Compound & Method & Remark & Common logarithm of the unimolecular rate coefficient in the high-pressure limit (s⁻¹), 200 °C & Common logarithm of the unimolecular rate coefficient in the high-pressure limit (s⁻¹), 300 °C & Common logarithm of the unimolecular rate coefficient in the high-pressure limit (s⁻¹), 400 °C \\
\hline
the gas-phase reaction AlMe2(NiPr2) → AlHMe2 + iPrN=CMe2 & transition-state theory on ωB97M(2)//PBE0-D3(BJ) & not checked against measurements; the saddle lies below the separated products & -1.7 & 1.0 & 2.9 \\